Simulation summary

formula; space group; case; method; remark; result
Pb4Sn3S6Se; Cm, no. 8; V(Pb)^{0} center (site 1 of 4), 42-atom cell, from the pure elements; DFT (r2SCAN); doubtful; E_form 1.29 eV
Sr2ScO3F(100) surface; P4/nmm, no. 129; 4.0 Å film; DFT (r2SCAN); -; IP 4.79 eV
ordered Cs0.5Rb0.5BrF; I4mm, no. 107; -; DFT (PBEsol); -; volume 28.2 Å^3/atom
CaO4Cl2; Ccce; sheet, 2 layers; HSE06+D3; -; IP 5.65 eV